{"formula": "a-SiO2 with an OH site density of 4.1 sites/nm²", "case": "HfCl4 adsorbed on a full inhibitor layer of (tert-butyl)(dimethylamino)dimethylsilane (bound by SiMe2(tBu)(NMe2) + H* → SiC6H15* + C2H7N; 2.1 per nm²), in-plane cell area 1.45 nm²", "xc": "r²SCAN+rVV10", "remark": "not checked against measurements; one patch of a glass that a learned potential made; the slab has a lower form", "adsorption energy of the intact molecule, negative when bound [eV]": -0.77}
{"formula": "bare Cu(111)", "case": "reaction [C2H4S2]H* + HfCl4 → [C2H4S2]HfCl3* + HCl at a full inhibitor layer of 1,2-ethanedithiol (bound by ethanedithiol → C2H5S2* + ½ H2; 6.1 per nm²), 1.48 nm² cell, gas at 10 Pa", "xc": "transition-state theory on r²SCAN+rVV10", "remark": "not checked against measurements; an unconfirmed saddle; the separated products may be too high; with estimated vibrations", "log₁₀ of the net reaction rate per surface site (s⁻¹) at 150 °C, side reactions ignored": -2.1, "log₁₀ of the net reaction rate per surface site (s⁻¹) at 250 °C, side reactions ignored": -1.7, "log₁₀ of the net reaction rate per surface site (s⁻¹) at 350 °C, side reactions ignored": -1.4}
{"formula": "bare TiN(100)", "case": "MoCl5 adsorbed on a full inhibitor layer of CF3C2H4SH (bound by CF3C2H4SH → C3H4SF3* + ½ H2; 5.6 per nm²), less one molecule per cell,, 1.78 nm² cell", "xc": "transition-state theory on r²SCAN+rVV10", "remark": "not checked against measurements; its electronic state is in doubt; with estimated vibrations", "log10 of the first-order rate constant for molecular desorption in s⁻¹ at 250 °C": 12.5}
{"formula": "amorphous HfO2 with 6.7 OH per nm², carrying the product of O-H* + RuCpEt(CO)2 → O-RuEt(CO)2* + CpH", "case": "reaction RuEt(CO)2* + H2 → RuH(CO)2* + C2H6, in-plane cell area 1.19 nm²", "xc": "r²SCAN+rVV10", "remark": "one patch of a glass that a learned potential made; the precursor's own reaction is doubtful", "length of the new Ru-H bond in the product [Å]": 1.54}
{"formula": "pristine W(110)", "case": "reaction Hf(NMe2)4 → C8H23HfN4* + H* (by C-H scission; Hf(NMe2)4 = tetrakis(dimethylamido)hafnium) at a full inhibitor layer of pentanenitrile (bound by BuCN → C5H8N* + ½ H2; 2.7 per nm²), less one molecule per cell,, in-plane cell area 1.48 nm²", "xc": "r²SCAN+rVV10", "remark": "an unconfirmed saddle", "transition-state Bader charge of the reacting W atom [e]": 0.21, "transition-state Bader charge of the reacting C atom [e]": 0.31, "transition-state Bader charge of the reacting H atom [e]": -0.22}
{"formula": "pristine Ru(0001)", "case": "reaction Ru(acac)2(CO)2 → Ru(acac)(CO)2* + acac* (Ru(acac)2(CO)2 = bis(acetylacetonato)dicarbonylruthenium) at a full inhibitor layer of acetic acid (bound by AcOH → C2H3O2* + ½ H2; 7.6 per nm²), less one molecule per cell,, surface cell area 1.57 nm², p = 10 Pa", "xc": "transition-state theory on rev-vdW-DF2//r²SCAN+rVV10", "remark": "not checked against measurements; a surface atom is drawn up, over an unknown barrier; from a constrained structure, not a true saddle; its electronic state is in doubt; with estimated vibrations", "log10 of the forward rate constant from the adsorbed state (s⁻¹) at 250 °C": -45.1}
{"formula": "a-Al2O3 with an OH site density of 7.2 sites/nm²", "case": "reaction [C2H5O]* + Mo(NtBu)2(NMe2)2 → NMe2* + [C2H5O]Mo(NtBu)2(NMe2) (Mo(NtBu)2(NMe2)2 = bis(tert-butylimido)bis(dimethylamido)molybdenum) at a full inhibitor layer of ethanol (bound by EtOH + OH* → C2H5O* + H2O; 5.4 per nm²), less one molecule per cell,, surface cell area 1.11 nm², p = 10 Pa", "xc": "transition-state theory on ωB97M-V//r²SCAN+rVV10", "remark": "not checked against measurements; from a constrained structure, not a true saddle; one patch of a glass that a learned potential made; the constraint may raise the top; the slab has a lower form; with estimated vibrations", "log10 of the reaction probability at 250 °C": -16.4}
{"formula": "β-Si3N4(0001) with 6.0 OH and 6.0 NH per nm², carrying the product of O-H* + Ru(EtCp)(dmpd) → O-Ru(EtCp)* + Hdmpd", "case": "H2 adsorbed, surface cell area 1.50 nm², p = 10 Pa", "xc": "transition-state theory on optB88-vdW//r²SCAN+rVV10", "remark": "not checked against measurements; includes a rearrangement of the surface; the reference surface relaxed to a lower form; the slab has a lower form", "log10 of the equilibrium fractional coverage of the molecular (non-dissociated) precursor state at 250 °C, ignoring its reactions": -5.8}